DFT results

NbSe2 [P63/mmc], Sb substituting for Se (site 2 of 2), 1 in 32
functional: BEEF-vdW
remark: doubtful: it includes the strain energy of another functional's geometry
substitutional energy: 1.85 eV

In4GaBAs6 [P1], aluminum on the boron site, 1 in 4
functional: PET-OMat-S (machine-learned potential)
substitutional energy: -2.70 eV

Sr4OCl6 [P63mc], barium on the strontium site (10-fold site), 1 in 16
functional: r²SCAN
substitutional energy: -0.09 eV

Ta2Si [I4/mcm], gold on the silicon site, 1 in 8
functional: GGA-PBEsol
substitutional energy: 2.00 eV

Ga2AlAs3 [C2], germanium on the arsenic site (site 2 of 3), 1 in 24
functional: PET-OMat-S (machine-learned potential)
substitutional energy: 1.06 eV

MgAl2Se4 [I-42m], bromine on the selenium site, 1 in 20
functional: GGA-PBEsol
substitutional energy: 1.30 eV

MgZnSn2As4 [I-4], gallium on the magnesium site, 1 in 5
functional: HSE
substitutional energy: 0.96 eV

RbBeCl3 [C2/m], Ba substituting for Rb, 1 in 6
functional: GGA-PBEsol
substitutional energy: 1.24 eV

WMo2Ge3Si3 [Cm], vanadium on the molybdenum site (next to 6 Ge and 4 Si), 1 in 6
functional: GGA-PBEsol
substitutional energy: 0.08 eV

GeTiTe3, phosphorus on the tellurium site in a sheet, 1 in 24
functional: r²SCAN
remark: doubtful: the cells may be in different spin or electronic states, so their differences needn't come from the stated change
substitutional energy: 0.64 eV

Nb5V [C2/m], molybdenum on the niobium site (site 3 of 3), 1 in 20
functional: HSE
substitutional energy: -0.31 eV

hexagonal GeSb4Te7, zirconium on the antimony site (site 2 of 2), 1 in 16
functional: rVV10
substitutional energy: -1.29 eV